Simulation summary

Sr2TiNbO6 in P4/mmm, under biaxial strain of +1.6% in the (100) plane | CHGNet 0.3.0 (machine-learned potential) | ΔE vs. the undeformed cell: 5.081 meV per atom | ⟨σ∥⟩ (tension positive): 3.845 GPa
GaAlAsSb in R3m | GGA-PBE | volume: 26.7 A^3/atom
CdZnGa4O8 in F-43m | MS2 | calculated bandgap: 2.15 eV
TaPtS4 in P2/m, at p = 1 GPa | PBE+D3(BJ) | average DOS within approximately ±0.2 eV of the Fermi level: 0.562 states/eV per atom
HfS2 (hafnium(IV) sulfide) in Pca2_1 | DFT-LDA | calculated smallest direct gap: 1.285 eV
HfZrS2Se2, atomically thin sheet, -2% in-plane biaxial strain | HSE03 | conduction band minimum below the vacuum level: 5.13 eV
GeSi2 in C2/m | MACE-MPA-0 (machine-learned potential) | wavenumber of the lowest-lying optical phonon at the Brillouin zone centre (negative if imaginary): 108.9 cm-1
ZnCdBi4Se8 in C2 | GGA-PBE | orientationally averaged effective hole mass (harmonic average): 0.384 m0